{"formula": "ordered Sc0.25Ga0.75N", "sg": "Cm", "case": "N(i)", "xc": "HSE06 hybrid DFT", "(0/−) defect level above the top of the valence band [eV]": 2.04, "(0/−) defect level below the bottom of the conduction band [eV]": 1.35}